We ran r²SCAN+rVV10 on a rearranged form of fluorinated hexagonal La2O3(0001), with F, after adsorbing 5.0 HF per nm² (1.20 nm² cell) (remark: a rebuilt layer, which a real surface needn't reach; from a provisional projection) and found that its average ICOHP of uncleaved oxygen–lanthanum back bonds before the surface is modified (raised surface O with 1 added H attached) is -4.11 eV and its ICOHP_avg of retained O–La back bonds following the modification step (lifted surface O coordinated by 1 introduced H) is -2.69 eV.